First-principles data

wurtzite AlN [P63mc], Co(Al), charge -1, spin 3/2, about C3v symmetry, nucleus: N with 3 Al at 1.84 Å and 1 Co at 2.03 Å, 2.03 Å from the atom with the most spin by PBEsol on HSE06 geometries → ¹⁴N Fermi contact hyperfine constant 3.74 MHz, ¹⁴N anisotropic hyperfine constant b (A∥ = a + 2b) 1.10 MHz, quadrupolar coupling constant CQ for nitrogen-14 0.60 MHz, N↑ − N↓ in the atom's Voronoi cell 0.098 electrons
hexagonal GaN, F(N)–Al(Ga) center, charge +1, spin 1/2, about Cs symmetry, nucleus: N with 4 Ga at 1.94 Å, 1.94 Å from the atom with the most spin by r²SCAN on HSE06 geometries (remark: this charge is never the stable one; in a test radical the isotropic part was over 25% off the all-electron value) → ¹⁴N Fermi contact hyperfine constant 34.3 MHz, ¹⁴N anisotropic hyperfine constant b (A∥ = a + 2b) 3.74 MHz
beta-Si3N4, Cd(Si), charge 0, spin 1, about Cs symmetry, nucleus: N with 2 Si at 1.71 Å and 1 Cd at 2.13 Å, 3.22 Å from the atom with the most spin by r²SCAN on HSE06 geometries (remark: in a test radical the isotropic part was over 25% off the all-electron value) → ¹⁴N Fermi contact hyperfine constant 16.5 MHz, ¹⁴N anisotropic hyperfine constant b (A∥ = a + 2b) 13.5 MHz
BN [F-43m], H(i)–Be(B) center, charge -1, spin 1/2, about C3v symmetry, nucleus: N with 4 B at 1.55 to 1.57 Å, 3.19 Å from the atom with the most spin, mean of 3 alike by r²SCAN on HSE06 geometries (remark: this charge is never the stable one; in a test radical the isotropic part was over 25% off the all-electron value) → ¹⁴N Fermi contact hyperfine constant 7.23 MHz, ¹⁴N anisotropic hyperfine constant b (A∥ = a + 2b) 0.47 MHz